We ran r2SCAN on CrP2 on Ge(001) and found that its specific interfacial energy is 1.16 J m⁻².
When ScZn on AlN(000-1) is calculated with r2SCAN with HSE06 band edges (remark: this method failed its lab check), the electron Schottky barrier is 1.65 eV and the hole Schottky barrier is 3.96 eV.
We ran r2SCAN+rVV10 with HSE06 band edges on the Sb₂Se₃(101)/CaZn₂As₂(101̄1) heterointerface and found that its valence band discontinuity ΔE_v (positive if higher in Sb₂Se₃) is -1.37 eV and its conduction band discontinuity ΔE_c (positive if higher in Sb₂Se₃) is -1.24 eV.
When a NiAl contact to ZnTe(001) is calculated with r2SCAN, the specific interfacial energy is 1.35 J m⁻².
We ran r2SCAN+rVV10 on MoSe₂(0001) covered by YRh₂(111) (remark: this method failed a lab check: work of separation) and found that its ideal work of separation is 1.50 J m⁻².
We ran r2SCAN+rVV10 with HSE06 band edges on the NaHoS₂(0001)/Cu₂CdSiSe₄(010) heterointerface (remark: 4f levels left out) and found that its valence band discontinuity ΔE_v (positive if higher in NaHoS₂) is 1.15 eV and its conduction band discontinuity ΔE_c (positive if higher in NaHoS₂) is 2.69 eV.
When MgIr2 on AlN(0001) is calculated with r2SCAN with HSE06 band edges (remark: this method failed its lab check), the electron Schottky barrier is 2.76 eV and the hole Schottky barrier is 2.84 eV.
When Bi(0001) on zinc blende-type SiC(110) is calculated with r2SCAN+rVV10 with HSE06 band edges, the electron Schottky barrier is 0.60 eV.